HSE run on ferroelectric lithium niobate [R3c], Si incorporated on the Li sublattice (Si_Li), using elemental reference phases for the atomic chemical potentials (remark: not checked against measurements) finished: formation energy for EF in the middle of the band gap = -2.68 eV, thermodynamically stable charge state at EF = E_VBM + Eg/2 = 3 e, defect formation energy at the valence band maximum (q = +3) = -10.52 eV, defect formation energy at the valence band maximum (q = +1) = -1.62 eV
r2SCAN with HSE06 band edges run on ferroelectric lithium tantalate [R3c], Mo incorporated on the Li sublattice (Mo_Li), using elemental reference phases for the atomic chemical potentials (remark: an unsure finite-size correction; not checked against measurements) finished: formation energy for EF in the middle of the band gap = 0.84 eV, thermodynamically stable charge state at EF = E_VBM + Eg/2 = 4 e
HSE run on hafnia (HfO2) [Pca21], interstitial Pd atom (Pd_i), using elemental reference phases for the atomic chemical potentials (remark: a lower state may be missing; a hybrid suits this metal reservoir poorly; not checked against measurements) finished: formation energy for EF in the middle of the band gap = 5.44 eV, thermodynamically stable charge state at EF = E_VBM + Eg/2 = 0.00 e, defect formation energy at the valence band maximum (q = +4) = -2.08 eV, defect formation energy at the valence band maximum (q = +2) = 0.05 eV, defect formation energy at the valence band maximum (q = +1) = 2.51 eV, defect formation energy at the valence band maximum (q = 0) = 5.44 eV
HSE run on FeSi-type RuSi [P213], F on Si's site, with the pure elements as reservoirs (remark: an unsure finite-size correction; not checked against measurements) finished: formation energy for EF in the middle of the band gap = 2.81 eV, thermodynamically stable charge state at EF = E_VBM + Eg/2 = -1 e, defect formation energy at the valence band maximum (q = +1) = 2.60 eV, defect formation energy at the valence band maximum (q = -1) = 3.19 eV
HSE run on ordered In0.125Al0.875N [Cm], Ru incorporated on the Al sublattice (Ru_Al), ordered alloy, Wyckoff 4b, NN: 4 N, d_avg = 1.90 Å, Δμi = 0 vs. pure elements (remark: a hybrid suits this metal reservoir poorly; not checked against measurements) finished: formation energy for EF in the middle of the band gap = 5.86 eV, thermodynamically stable charge state at EF = E_VBM + Eg/2 = 1 e, defect formation energy at the valence band maximum (q = +2) = 2.78 eV, defect formation energy at the valence band maximum (q = +1) = 3.59 eV, defect formation energy at the valence band maximum (q = 0) = 6.04 eV, defect formation energy at the valence band maximum (q = -1) = 9.24 eV
rev-vdW-DF2 with HSE06 band edges run on 3C-silicon carbide, Er-for-C substitution, Δμi = 0 for all elements, relative to the elemental phases (remark: not converged with the cell's size; the guest's 4f shell is frozen; not checked against measurements) finished: formation energy for EF in the middle of the band gap = 8.57 eV, thermodynamically stable charge state at EF = E_VBM + Eg/2 = 2 e
r2SCAN+rVV10 with HSE06 band edges run on ZB indium arsenide, interstitial Cr atom (Cr_i), using elemental reference phases for the atomic chemical potentials (remark: a lower state may be missing; not checked against measurements) finished: formation energy for EF in the middle of the band gap = 0.93 eV, thermodynamically stable charge state at EF = E_VBM + Eg/2 = 1 e
HSE run on tetragonal PTO, Mo incorporated on the Ti sublattice (Mo_Ti), using elemental reference phases for the atomic chemical potentials (remark: a hybrid suits this metal reservoir poorly; not checked against measurements) finished: formation energy for EF in the middle of the band gap = 3.94 eV, thermodynamically stable charge state at EF = E_VBM + Eg/2 = 1 e, defect formation energy at the valence band maximum (q = +2) = 0.82 eV, defect formation energy at the valence band maximum (q = +1) = 2.36 eV, defect formation energy at the valence band maximum (q = 0) = 4.75 eV
rev-vdW-DF2 with HSE06 band edges run on zinc-blende cadmium sulphide [F-43m], C incorporated on the Cd sublattice (C_Cd), using elemental reference phases for the atomic chemical potentials (remark: not checked against measurements) finished: formation energy for EF in the middle of the band gap = 5.21 eV, thermodynamically stable charge state at EF = E_VBM + Eg/2 = 2 e
r2SCAN with HSE06 band edges run on monoclinic zirconium dioxide [P21/c], vanadium incorporated on the Zr sublattice, using elemental reference phases for the atomic chemical potentials (remark: not checked against measurements) finished: formation energy for EF in the middle of the band gap = 4.28 eV, thermodynamically stable charge state at EF = E_VBM + Eg/2 = 0.00 e
rev-vdW-DF2 with HSE06 band edges run on α-germanium telluride [R3m], W incorporated on the Ge sublattice (W_Ge), using elemental reference phases for the atomic chemical potentials (remark: not checked against measurements) finished: formation energy for EF in the middle of the band gap = 2.81 eV, thermodynamically stable charge state at EF = E_VBM + Eg/2 = 1 e
r2SCAN with HSE06 band edges run on zinc-blende GaP [F-43m], Zn on Ga's site, with the pure elements as reservoirs (remark: not checked against measurements) finished: formation energy for EF in the middle of the band gap = 0.28 eV, thermodynamically stable charge state at EF = E_VBM + Eg/2 = -1 e
rev-vdW-DF2 with HSE06 band edges run on hexagonal gallium nitride, interstitial Pt atom (Pt_i), using elemental reference phases for the atomic chemical potentials (remark: a lower state may be missing; not checked against measurements) finished: formation energy for EF in the middle of the band gap = 7.05 eV, thermodynamically stable charge state at EF = E_VBM + Eg/2 = 0.00 e
rev-vdW-DF2 with HSE06 band edges run on ordered InAs0.25P0.75 [P-43m], B incorporated on the P sublattice (B_P), ordered alloy, elemental reference states for all atomic chemical potentials (remark: not checked against measurements) finished: formation energy for EF in the middle of the band gap = 2.98 eV, thermodynamically stable charge state at EF = E_VBM + Eg/2 = -2 e
r2SCAN with HSE06 band edges run on PZT 50/50 (Pb2ZrTiO6) [R3m], interstitial C atom (C_i), using elemental reference phases for the atomic chemical potentials (remark: a lower state may be missing; not checked against measurements) finished: formation energy for EF in the middle of the band gap = 2.00 eV, thermodynamically stable charge state at EF = E_VBM + Eg/2 = 4 e
rev-vdW-DF2 with HSE06 band edges run on anosovite-type tantalum(V) nitride, interstitial F atom (F_i), using elemental reference phases for the atomic chemical potentials (remark: a lower state may be missing; not checked against measurements) finished: formation energy for EF in the middle of the band gap = -2.08 eV, thermodynamically stable charge state at EF = E_VBM + Eg/2 = -1 e
r2SCAN with HSE06 band edges run on CaF2 [Fm-3m], interstitial Na, with the pure elements as reservoirs (remark: a lower state may be missing; not checked against measurements) finished: formation energy for EF in the middle of the band gap = -0.99 eV, thermodynamically stable charge state at EF = E_VBM + Eg/2 = 1 e
r2SCAN with HSE06 band edges run on zinc-blende gallium arsenide [F-43m], Mn incorporated on the Ga sublattice (Mn_Ga), using elemental reference phases for the atomic chemical potentials (remark: not checked against measurements) finished: formation energy for EF in the middle of the band gap = 0.48 eV, thermodynamically stable charge state at EF = E_VBM + Eg/2 = -1 e
r2SCAN with HSE06 band edges run on indium gallium zinc oxide (ZnInGaO4) [R3m], Sc incorporated on the In sublattice (Sc_In), using elemental reference phases for the atomic chemical potentials (remark: not checked against measurements) finished: formation energy for EF in the middle of the band gap = -4.68 eV, thermodynamically stable charge state at EF = E_VBM + Eg/2 = 0.00 e
HSE run on Si2ON2 [Cmc21], interstitial Ti, with the pure elements as reservoirs (remark: a lower state may be missing; a hybrid suits this metal reservoir poorly; not checked against measurements) finished: formation energy for EF in the middle of the band gap = 2.04 eV, thermodynamically stable charge state at EF = E_VBM + Eg/2 = 2 e, defect formation energy at the valence band maximum (q = +3) = -5.36 eV, defect formation energy at the valence band maximum (q = +2) = -4.55 eV, defect formation energy at the valence band maximum (q = +1) = -0.79 eV, defect formation energy at the valence band maximum (q = 0) = 3.94 eV
HSE run on tungstenite (tungsten disulfide) [P63/mmc], Hf incorporated on the W sublattice (Hf_W), using elemental reference phases for the atomic chemical potentials (remark: a hybrid suits this metal reservoir poorly; not checked against measurements) finished: formation energy for EF in the middle of the band gap = -1.32 eV, thermodynamically stable charge state at EF = E_VBM + Eg/2 = -2 e, defect formation energy at the valence band maximum (q = 0) = -0.73 eV, defect formation energy at the valence band maximum (q = -1) = -0.51 eV, defect formation energy at the valence band maximum (q = -2) = 0.27 eV
r2SCAN with HSE06 band edges run on CuAu-ordered Ga0.5Al0.5As, Bi incorporated on the Ga sublattice (Bi_Ga), ordered alloy, elemental reference states for all atomic chemical potentials (remark: not checked against measurements) finished: formation energy for EF in the middle of the band gap = 2.39 eV, thermodynamically stable charge state at EF = E_VBM + Eg/2 = 0.00 e
HSE run on rutile titanium dioxide, P incorporated on the Ti sublattice (P_Ti), using elemental reference phases for the atomic chemical potentials (remark: a hybrid suits this metal reservoir poorly; not checked against measurements) finished: formation energy for EF in the middle of the band gap = 3.87 eV, thermodynamically stable charge state at EF = E_VBM + Eg/2 = 1 e, defect formation energy at the valence band maximum (q = +1) = 2.16 eV, defect formation energy at the valence band maximum (q = 0) = 5.14 eV
rev-vdW-DF2 with HSE06 band edges run on monoclinic arsenic tritelluride, I incorporated on the Te sublattice (I_Te), 4i Wyckoff site, 3 As neighbours, mean distance 2.82 Å, chemical potentials set to the elemental phases (remark: a lower state may be missing; not checked against measurements) finished: formation energy for EF in the middle of the band gap = 0.15 eV, thermodynamically stable charge state at EF = E_VBM + Eg/2 = 1 e